Calculated properties

Crystal & Symmetry & Functional & Bulk modulus B [GPa] \\
\hline
KNb2O4F2 & P3_221, trigonal & DFT-r2SCAN & 145 \\
HfTiAlB6 & P-6m2 & r2SCAN+rVV10 & 242 \\